Simulation summary

hexagonal ScMgNi (0001) surface (#189), no spin by DFT (r2SCAN) -> surface energy 1.20 J/m2
cubic CaMg3Cd12Te16 (100) surface (#217) by DFT (r2SCAN) -> surface energy 0.54 J/m2